When La3Si8Th in C222 is calculated with r2SCAN, the incompressibility is 89 GPa. We ran r²SCAN+U on O11P2W2 in R-3m and found that its incompressibility is 90 GPa. We ran r²SCAN+rVV10 on NaSc2PS2 in R-3m and found that its incompressibility is 68 GPa. When SrCdSi in F-43m is calculated with r²SCAN+rVV10, the incompressibility is 44 GPa.